Bi at the Ge position (site 1 of 3) in ordered Ge₀.₇₅Si₀.₂₅O₂ in P2, #3 (1 in 6) was studied in DFT (PBE) (remark: doubtful), where its net μ_spin per cell equals 0.255 μB and its maximum local spin moment equals 0.058 μB.
A neutral Al vacancy (site 1 of 3) in Be2Al3GaO8 in Pm (42-atom cell) was studied in DFT (PBEsol), where its net μ_spin per cell equals 2.999 μB and its maximum local spin moment equals 0.774 μB.
Within PBE+D3(BJ), ClHf₄S₅Se₂ in Cm, #8 (close pair) (remark: doubtful: the moment doesn't fit the electron count, so bands are partly filled on this k-mesh) is found to have a net μ_spin per cell of 0.661 μB and a maximum local spin moment of 0.042 μB.
Within HSE06 hybrid DFT, Si at the P position (site 2 of 2) in AsIn₃P₂ in P3m1, #156 (1 in 8) (remark: doubtful) is found to have a net μ_spin per cell of 0.000 μB and a maximum local spin moment of 0.000 μB.
Within revPBE+D3(BJ), Se at the Bi position in BiLi₃ in P6₃/mmc, #194 (1 in 6) (remark: doubtful: the moment doesn't fit the electron count, so bands are partly filled on this k-mesh) is found to have a net μ_spin per cell of 0.772 μB and a maximum local spin moment of 0.096 μB.
Within DFT (PBE), Ge at the Ga position in ordered In₀.₇₅Ga₀.₂₅Se₀.₅S₀.₅ in Pm, #6 (1 in 4) is found to have a net μ_spin per cell of 1 μB and a maximum local spin moment of 0.122 μB.
Within DFT-LDA, a neutral N vacancy in BN in Fmm2 (24-atom cell) (remark: doubtful) is found to have a net μ_spin per cell of 0.435 μB and a maximum local spin moment of 0.017 μB.
Within PBE+D3(BJ), Sb at the S position (site 1 of 2) in HLiS in Pmc2₁, #26 (1 in 8) is found to have a net μ_spin per cell of 1 μB and a maximum local spin moment of 0.308 μB.
Within DFT (PBEsol), N at the O position (site 9 of 10) in NbO₁₀Ta₂V in Pm, #6 (10% N) (remark: doubtful) is found to have a net μ_spin per cell of 0.143 μB and a maximum local spin moment of 0.076 μB.
Within DFT (PBE), N at the S position (site 3 of 7) in CdS in R3m, #160 (4.76% N) (remark: doubtful) is found to have a net μ_spin per cell of 0.333 μB and a maximum local spin moment of 0.122 μB.
The neutral Li vacancy (site 1 of 2) in Al₂GaLi₃O₆ in C2/m, #12 (48-atom cell) was studied in optB86b-vdW (remark: doubtful: the moment doesn't fit the electron count, so bands are partly filled on this k-mesh), where its net μ_spin per cell equals 0.701 μB and its maximum local spin moment equals 0.075 μB.
A neutral K vacancy (next to 4 Cl and 2 I) in K4ICl3 in Pm-3m (32-atom cell) was studied in r2SCAN meta-GGA, where its net μ_spin per cell equals 0.999 μB and its maximum local spin moment equals 0.295 μB.
Ca at the Cs position in CdCsF₃ in R3̄m, #166 (under +3% of biaxial strain in the (111) plane (on the ordered crystal's own axes), 1 in 8) was studied in revPBE (remark: doubtful), where its net μ_spin per cell equals 0.000 μB and its maximum local spin moment equals 0.000 μB.
Si substituting for Al in CuPt-ordered InAlP2 in R3m (1 in 7) was studied in DFT (PBEsol) (remark: doubtful), where its net μ_spin per cell equals 0.395 μB and its maximum local spin moment equals 0.021 μB.
The neutral Ge vacancy in ordered Ge₀.₂₅Si₀.₇₅O₂ in P2/m, #10 (72-atom cell) was studied in DFT (PBEsol) (remark: doubtful: the moment doesn't fit the electron count, so bands are partly filled on this k-mesh), where its net μ_spin per cell equals 2.329 μB and its maximum local spin moment equals 0.191 μB.
N at the S position in PdSSe in P2₁/c, #14 (1 in 8) was studied in r2SCAN+rVV10, where its net μ_spin per cell equals 1 μB and its maximum local spin moment equals 0.342 μB.
Within rev-vdW-DF2, Ta at the W position in ordered W₀.₅Mo₀.₅Se₂ in P6̄m2, #187 (1 in 4) (remark: doubtful: the moment doesn't fit the electron count, so bands are partly filled on this k-mesh) is found to have a net μ_spin per cell of 0.558 μB and a maximum local spin moment of 0.087 μB.
Within DFT (PBEsol), Mo at the In position in GaInO₃ in R3c, #161 (25% Mo) is found to have a net μ_spin per cell of 2.92 μB.
A neutral N vacancy in Sr2BN2Br in R-3m (24-atom cell) was studied in DFT (PBEsol), where its net μ_spin per cell equals 0.925 μB and its maximum local spin moment equals 0.072 μB.
Within DFT (PBE), Al substituting for Ge in Ge3N4 in I-43d (1 in 12) is found to have a net μ_spin per cell of 1 μB and a maximum local spin moment of 0.094 μB.
A neutral Al-on-As antisite (next to 1 Al and 3 Ga) in AlAs₃Ga₂ in P2₁, #4 (24-atom cell) was studied in DFT-LDA (remark: doubtful), where its net μ_spin per cell equals 0.006 μB.
Ge at the In position (next to 4 P) in ordered In₀.₄Al₀.₆P₀.₈As₀.₂ in R3m, #160 (1 in 8) was studied in DFT (PBE) (remark: doubtful: the moment doesn't fit the electron count, so bands are partly filled on this k-mesh), where its net μ_spin per cell equals 0.670 μB and its maximum local spin moment equals 0.100 μB.
Sb at the Si position in ordered Si₀.₂₅Ge₀.₇₅C in P4̄3m, #215 (1 in 4) was studied in HSE06 hybrid DFT (remark: doubtful), where its net μ_spin per cell equals 0.250 μB and its maximum local spin moment equals 0.019 μB.
Within DFT-LDA, the neutral Cl vacancy (1-fold site) in Cl₄Hf in P1̄, #2 (30-atom cell) is found to have a net μ_spin per cell of 1 μB and a maximum local spin moment of 0.394 μB.